Within r²SCAN+rVV10, the reaction O-H* + Ti(NMe2)4 → O-Ti(NMe2)3* + HNMe2 (Ti(NMe2)4 = tetrakis(dimethylamido)titanium) on model native oxide of Cu: Cu2O(100), bridging OH coverage 5.6 per nm² (surface cell area 1.43 nm²) (remark: not checked against measurements) is found to have a reaction energy from the separated reactants to the adsorbed products of -1.79 eV, an energy of the separated products relative to the separated reactants of -1.67 eV and a desorption energy E_des of the gas-phase product of 0.12 eV.

Within r2SCAN, the Ru interstitial (Ru_i) in monoclinic hafnium dioxide [P2_1/c, #14] (N↑ − N↓ equivalent to 1 μB at q = +3 and 2 μB at q = +2) (remark: a lower electronic state was found; the spin is unsure; the host also self-traps holes; such barriers missed their lab check, and real ones can be far lower) is found to have a classical barrier to hole trapping by the defect in charge state +2, from configuration-coordinate curves of 0.00 eV and a Marcus hole-capture barrier, q = +2 of 0.03 eV.